a-Ga-Zn-O (cation ratio Ga:Zn = 2:1), Zn atom (bonded to 4 O; 2.83 Å from the defect) at an O vacancy with one H 2.0 Å away (charge -1; as H on metal; the missing O was bonded to 2 Ga and 2 Zn; the metals nearest to the vacant site are Ga at 1.5 Å, Zn at 1.6 Å, Ga at 2.0 Å, Zn at 2.7 Å and Zn at 2.8 Å) by r²SCAN (remark: not checked against measurements; a learned potential made the glass; metals trap two of the electrons; without the cell's charged background, about 0.2 eV higher per unit of positive charge; with the core hole its sign may differ) -> initial-state Zn 1s binding-energy shift (relative to its element's mean in the defect-free film) 0.07 eV, initial-state Zn 1s binding-energy shift (relative to the same atom without the defect) 0.11 eV
amorphous 1:4:1 indium-gallium-zinc oxide, Zn atom (bonded to 4 O; 3.30 Å from the defect) at an O vacancy (charge 0; the missing O was bonded to 1 In and 2 Ga; nearest metals Ga at 1.3 Å, In at 1.9 Å, Ga at 2.0 Å, Zn at 3.3 Å and Ga at 3.4 Å) by r²SCAN (remark: not checked against measurements; a learned potential made the glass; with the core hole its sign may differ) -> initial-state Zn 1s binding-energy shift (relative to its element's mean in the defect-free film) 0.21 eV, initial-state Zn 1s binding-energy shift (relative to the same atom without the defect) 0.12 eV